DFT results

amorphous multicomponent oxide with In, Ga and Zn cations in a mole ratio of 2:1:1, Ga atom (bonded to 4 O; 3.05 Å from the defect) at interstitial H (charge +1; as a hydroxyl; nearest metals In at 2.6 Å, In at 2.8 Å, In at 2.8 Å, In at 3.0 Å and Ga at 3.1 Å) by r²SCAN (remark: such values missed their lab check; a learned potential made the glass; the sign means little, as η is near 1) => ⁷¹Ga quadrupole coupling C_Q (eQV_zz/h) 22.6 MHz, electric field gradient asymmetry parameter 0.93
Si(100)-(2×1) with the dangling bond of every dimer atom saturated by one H, O atom (in C7H7O; bonded to C, and to Si of the surface) of reacted benzaldehyde (turned into C7H7O (with H from the slab, on Si)), surface concentration Γ = 0.85 nm⁻² by r2SCAN+rVV10 (remark: other products may be lower) => bond length d(O-C) 1.42 Å, interatomic distance of the O-Si bond (adsorbate to substrate) 1.65 Å, height above the topmost non-hydrogen atom of the adsorbate-free surface 1.6 Å
amorphous InGaZnO4, O atom (bonded to 3 In and 1 Ga; 2.81 Å from the defect) at an O vacancy holding one H (charge +1; as H on metal; the missing O was bonded to 3 In and 1 Ga; nearest metals Ga at 1.9 Å, In at 2.2 Å, In at 2.4 Å, In at 2.6 Å and Ga at 3.6 Å) by LAK on r2SCAN geometries (remark: such values missed their lab check; a learned potential made the glass; the sign means little, as η is near 1) => electric quadrupole coupling constant C_Q of the O-17 nucleus -2.42 MHz
α-quartz silicon(IV) oxide (P3_221), point defect B_i, in the q = +1 charge state by r²SCAN (remark: the vacancy's electrons may be shared out unevenly) => Bader atomic charge at a single O site (distance to defect centre: 0.6 Å) -1.61 e, Bader atomic charge at a single O site (distance to defect centre: 1.8 Å) -1.60 e, Bader atomic charge at a single Si site (distance to defect centre: 2.1 Å) 3.23 e, Bader atomic charge at a single O site (distance to defect centre: 2.3 Å) -1.64 e, Bader atomic charge at a single Si site (distance to defect centre: 2.7 Å) 2.31 e, Bader atomic charge at a single O site (distance to defect centre: 2.9 Å) -1.61 e
bare Ru(0001), reaction [S]* + HfCp(NMe2)3 → NMe2* + [S]Hf(C5H5)(NMe2)2* (HfCp(NMe2)3 = (cyclopentadienyl)tris(dimethylamido)hafnium) at a full inhibitor layer of benzenethiol (bound by PhSH → C6H5* + S* + ½ H2; 1.9 per nm²), 1.57 nm² cell, gas at 10 Pa by transition-state theory on rev-vdW-DF2//r2SCAN+rVV10 (remark: not checked against measurements; from a constrained structure, not a true saddle; the product can fall back, so it assumes a further step that takes 1 s; with estimated vibrations) => common logarithm of the net per-site reaction rate in s⁻¹ at 150 °C, competition from other reactions ignored -20.7, common logarithm of the net per-site reaction rate in s⁻¹ at 250 °C, competition from other reactions ignored -20.6, common logarithm of the net per-site reaction rate in s⁻¹ at 350 °C, competition from other reactions ignored -20.6
amorphous HfO2 surface with an OH density of 6.7 nm⁻², reaction [C4H10O3Si]H* + HfCp(NMe2)3 → [C4H10O3Si]Hf(C5H5)(NMe2)2* + HNMe2 (HfCp(NMe2)3 = (cyclopentadienyl)tris(dimethylamido)hafnium) at a full inhibitor layer of butyltrihydroxysilane (bound by Si(nBu)(OH)3 + OH* → SiC4H11O3* + H2O; 4.2 per nm²), less one molecule per cell,, in-plane cell area 1.19 nm², pressure of the gas 10 Pa by transition-state theory on HSE06-D3(BJ)//r2SCAN+rVV10 (remark: not checked against measurements; an unconfirmed saddle; one patch of a glass that a learned potential made; the reference layer relaxed to a lower form; with estimated vibrations) => Arrhenius activation energy referenced to the adsorbed state at 250 °C 0.15 eV, log10[k(250 °C)/s⁻¹] for the adsorbed precursor state reacting 9.5, log10 of the reverse rate constant in s⁻¹ at 250 °C 8.7, log10 of the reaction probability at 250 °C -1.9
the gas-phase reaction Si(CH3)3(N(CH3)2) → Si(CH3)3(NCH3) + CH3 by r2SCAN-D4//PBE0-D3(BJ) => reaction enthalpy at 298 K 313.3 kJ/mol
MgO (magnesium monoxide), point defect H_i, 1E20 defects/cc, defect charge +1, free-carrier scattering off by r2SCAN + T-matrix and Boltzmann transport (remark: this method missed its lab check on dopants that give free carriers; the defect's scattering is probably a little low) => mode-averaged phonon-defect scattering rate at ν = 2 THz 1.4 ns⁻¹, mode-averaged phonon-defect scattering rate at ν = 3 THz 8.7 ns⁻¹, mode-averaged phonon-defect scattering rate at ν = 4 THz 35 ns⁻¹, mode-averaged phonon-defect scattering rate at ν = 6 THz 120 ns⁻¹, mode-averaged phonon-defect scattering rate at ν = 8 THz 88 ns⁻¹, mode-averaged phonon-defect scattering rate at ν = 12 THz 120 ns⁻¹
Ge–Os pair (neutral atoms, isolated), lowest-energy electronic solution found, vs. two non-interacting atoms by scalar-relativistic LDA (remark: not checked against measurements; lacks spin-orbit coupling, which matters here) => potential energy of interaction with the atoms 1 Å apart 177.2 eV, potential energy of interaction with the atoms 1.1 Å apart 109.6 eV, potential energy of interaction with the atoms 1.2 Å apart 67.89 eV, potential energy of interaction with the atoms 1.3 Å apart 41.69 eV, potential energy of interaction with the atoms 1.4 Å apart 24.55 eV, potential energy of interaction with the atoms 1.5 Å apart 13.12 eV
reaction Al(Me-amd)Cl2* → AlCl2* + Me-amd* on Al-terminated RuAl(100), Me-amd: N,N'-dimethylacetamidinate by optB88-vdW//rev-vdW-DF2 (remark: this method puts whole depositions too far uphill) => reaction energy for separately adsorbed reactants and products 0.40 eV
C at the Cu(111)/3C-SiC(111) coincidence interface with Si-terminated SiC, 1 solute per 0.72 nm², 13:9 surface unit cell match, twist angle 13.9°, SiC strain -1.4% and -1.4% by r²SCAN (remark: not checked against measurements; an idealized interface, with no sites tried inside the SiC) => lowest segregation energy, referenced to an interstitial site in bulk Cu (negative values favour segregation) -0.34 eV
perovskite SrTiO3 supercell of 8 formula units with 1 Sr replaced by La and another 1 by Li, lowest arrangement found, stress-free, space group Amm2 by r2SCAN+rVV10 (remark: not checked against measurements) => O contribution to the valence band maximum 0.98, Ti weight at the conduction band minimum (CBM) 0.94